Computed values

| formula | case | functional | remark | band position with Morse anharmonic correction [1/cm] |
|---|---|---|---|---|
| α-quartz SiO₂(101̄0) with 7.6 vicinal silanols per nm² | band of the O-H stretch of hydrogen-bonded OH bonded to Hf and Si (the lower in wavenumber of 2 such; one mode per cell) at the reacting site after the step O-H* + HfCl4 → O-HfCl3* + HCl, 1.3 nm² per periodic cell | r²SCAN+rVV10 | such values missed their lab check in r2SCAN+rVV10; the product may have lower forms; rough for a hydrogen-bonded group | 3120 |